First-principles data

atomic N adsorbed on Si(111), with one F on each top Si atom, coverage 0.87 per nm² / r2SCAN+rVV10 (remark: an idealized termination) / deformation energy of the surface 3.52 eV / interaction energy of the deformed adsorbate and surface -7.85 eV / nonlocal dispersion term of the adsorption energy -0.11 eV / zero-point energy change on adsorption 0.12 eV / highest harmonic wavenumber of the adsorbate 923 cm-1
GaMe3 adsorbed on α-cristobalite SiO2(101) with 4.9 NH2 per nm², molecular adsorption, coverage 0.61 nm⁻² / r2SCAN+rVV10 (remark: the surface is metastable, as it has a lower form) / deformation energy of the surface 0.27 eV / deformation energy of the adsorbate 0.24 eV / interaction energy of the deformed adsorbate and surface -1.66 eV / nonlocal dispersion term of the adsorption energy -0.29 eV
hexafluoroacetylacetone (enol) adsorbed on bare bixbyite In2O3(111), molecular adsorption, coverage 0.56 nm⁻² / r2SCAN+rVV10 / deformation energy of the surface 1.24 eV / deformation energy of the adsorbate 2.29 eV / interaction energy of the deformed adsorbate and surface -5.94 eV / nonlocal dispersion term of the adsorption energy -0.64 eV
C$_2$H$_4$ on fluorinated cubic bixbyite Y$_2$O$_3$(111) with F_br at 3.1 nm⁻², molecular adsorption, coverage 0.52 nm⁻² / r2SCAN+rVV10 / deformation energy of the surface 0.03 eV / deformation energy of the adsorbate 0.00 eV / interaction energy of the deformed adsorbate and surface -0.60 eV / nonlocal dispersion term of the adsorption energy -0.19 eV / zero-point energy change on adsorption 0.04 eV / highest harmonic wavenumber of the adsorbate 3216 cm-1